Task: estimate the harmonic transition-state theory on rev-vdW-DF2 result for surface decomposition of NbCl2* to NbCl* + Cl* on the Si termination of NbSi2(10-12) (remark: this method missed its lab check on barriers; the saddle has no imaginary mode on a rigid slab).
Answer: log10 of the backward rate constant in s⁻¹ (300 °C, per site at unit coverages) 8.6

Task: estimate the harmonic transition-state theory on RPBE//rev-vdW-DF2 result for the transfer of an hfac ligand from adsorbed AlH2(hfac) to the Rh(111) surface to leave adsorbed AlH2 (hfac: hexafluoroacetylacetonate) (remark: a bond is so stretched that an adsorbate may be little more than its pieces; only an estimate, as no saddle converged).
Answer: log10 of the backward rate constant in s⁻¹ (300 °C, per site at unit coverages) 7.8

Task: estimate the harmonic transition-state theory on r2SCAN+rVV10//rev-vdW-DF2 result for the reaction CH2CCHC(CH2)O* + O* → CH2C(O)CHCCH* + OH* on Mo(110) (remark: the same calculation in rev-vdW-DF2 missed its lab check on barriers).
Answer: log10 of the backward rate constant in s⁻¹ (300 °C, per site at unit coverages) 6.6

Q: What does harmonic transition-state theory on RPBE//rev-vdW-DF2 give for the reaction Al(N(CH3)2)2* + TiCpCl3* → Al(N(CH3)2)2Cl* + TiCpCl2* on Al-terminated γ-TiAl(110) (remark: may include the slab's own magnetism; close to its periodic image, so may depend on the cell's size)?
A: The log10 of the backward rate constant in s⁻¹ (300 °C, per site at unit coverages) is 3.5.

Task: estimate the harmonic transition-state theory on RPBE//rev-vdW-DF2 result for SiH2Br2* dissociation into SiHBr2* and H* on the Si-terminated C49-TiSi2(021) surface (a < c < b) (remark: DFT didn't follow the whole path).
Answer: log10 of the backward rate constant in s⁻¹ (300 °C, per site at unit coverages) 3.3 and log10 of the reaction probability per collision from the gas (300 °C) -9.6

Task: estimate the harmonic transition-state theory on r2SCAN+rVV10//rev-vdW-DF2 result for B2* dissociation into 2 B* on the Si-terminated (112) surface of tetragonal MoSi2 (remark: the same calculation in rev-vdW-DF2 missed its lab check on barriers; the surface itself rearranges; an adsorbed atom has sunk below the surface; the barrier may be far too high, as the path may not begin at the reactant's lowest pose; only an estimate, as no saddle converged).
Answer: log10 of the backward rate constant in s⁻¹ (300 °C, per site at unit coverages) 3.7

Task: estimate the harmonic transition-state theory on r2SCAN+rVV10//rev-vdW-DF2 result for the elementary step Al(CH3)3* → Al(CH3)2* + CH3* on IrAl(110) with mixed Al/Ir termination (remark: the same calculation in rev-vdW-DF2 missed its lab check on barriers; the path may not begin at the reactant's pose; no saddle was found on the path).
Answer: log10 of the backward rate constant in s⁻¹ (300 °C, per site at unit coverages) 10.3 and log10 of the reaction probability per collision from the gas (300 °C) 0.0

Q: What does harmonic transition-state theory on r2SCAN+rVV10//rev-vdW-DF2 give for the reaction Ti(CH3)Cp2* → TiCp2* + CH3* on Al-terminated Al3Ti(110) (remark: the same calculation in rev-vdW-DF2 missed its lab check on barriers; a bond is so stretched that an adsorbate may be little more than its pieces; only an estimate, as no saddle converged)?
A: The log10 of the backward rate constant in s⁻¹ (300 °C, per site at unit coverages) is 11.3.

Q: What does harmonic transition-state theory on r2SCAN+rVV10//rev-vdW-DF2 give for the reaction H2* → 2 H* on Ru(0001) precovered with 0.6 cymene per nm² (1.59 nm² cell, cymene: p-cymene) (remark: the same calculation in rev-vdW-DF2 missed its lab check on clean surfaces' barriers)?
A: The log10 of the backward rate constant in s⁻¹ (300 °C, per site at unit coverages) is 7.6 and the log10 of the reaction probability per collision from the gas (300 °C, if the layer doesn't block it) is 0.0.

Task: estimate the harmonic transition-state theory on r2SCAN+rVV10//rev-vdW-DF2 result for the surface step CH3CH2C(O)CHCHCHCH* + O* → CH3CHC(O)CHCHCHCH* + OH* on the (111) face of nickel (remark: the same calculation in rev-vdW-DF2 missed its lab check on barriers; close to its periodic image, so may depend on the cell's size; the barrier may be too low, as DFT didn't follow the whole path).
Answer: log10 of the backward rate constant in s⁻¹ (300 °C, per site at unit coverages) 5.8

Q: What does harmonic transition-state theory on optB88-vdW//rev-vdW-DF2 give for the reaction IrCl2* → IrCl* + Cl* on Ir(111) (remark: the same calculation in rev-vdW-DF2 missed its lab check on barriers)?
A: The log10 of the backward rate constant in s⁻¹ (300 °C, per site at unit coverages) is 9.7.

Task: estimate the harmonic transition-state theory on RPBE//rev-vdW-DF2 result for the reaction Al(N(CH3)2)3* + Ta(CH3)3Cl2* → Al(N(CH3)2)3Cl* + Ta(CH3)3Cl* on Al-terminated Al3Ta(110).
Answer: log10 of the backward rate constant in s⁻¹ (300 °C, per site at unit coverages) -4.6

Task: estimate the harmonic transition-state theory on optB88-vdW//rev-vdW-DF2 result for SiHBr2_ads → SiHBr_ads + Br_ads on silicon-terminated tetragonal WSi2(112) (remark: the same calculation in rev-vdW-DF2 missed its lab check on barriers; the surface itself rearranges; no saddle, as the path falls straight to the products).
Answer: log10 of the backward rate constant in s⁻¹ (300 °C, per site at unit coverages) 8.3

Task: estimate the harmonic transition-state theory on RPBE//rev-vdW-DF2 result for the reaction cyclo[C(CCH2)CCHCHCH]* → cyclo[C(C)CCHCHCH]* + CH2* on Ni/Si-terminated NiSi(111) (remark: the surface itself rearranges; the barrier may be too low, as DFT didn't follow the whole path).
Answer: log10 of the backward rate constant in s⁻¹ (300 °C, per site at unit coverages) 4.2

Q: What does harmonic transition-state theory on RPBE//rev-vdW-DF2 give for C2H6(a) → 2 CH3(a) over the Co/Si-terminated CoSi(100) facet?
A: The log10 of the backward rate constant in s⁻¹ (300 °C, per site at unit coverages) is -6.0 and the log10 of the reaction probability per collision from the gas (300 °C) is -24.7.

Q: What does harmonic transition-state theory on rev-vdW-DF2 give for the surface step CHCHCHCHC(ads) → CHCHCHC(ads) + CH(ads) on CsCl-structured RuSi(110) with mixed Ru/Si termination (remark: this method missed its lab check on barriers; a lower minimum than the products' lies just after the saddle)?
A: The log10 of the backward rate constant in s⁻¹ (300 °C, per site at unit coverages) is 9.2.